Benchmark for sigma-phase Nb2Pt

### Band gap
| source | value | notes |
|---|---|---|
| measured | 0 eV | a metal, no gap |
| DFT-r2SCAN | 0.00 eV | calculated |